Simulation summary

Mg₃MnNi₂ (space group #227), transition: Curie by DFT-r2SCAN => magnetic disordering energy 32 meV per spin, local magnetic moment ratio m_disordered/m_ordered 103 %, P(spin-disordered) − P(spin-ordered) 0.2 GPa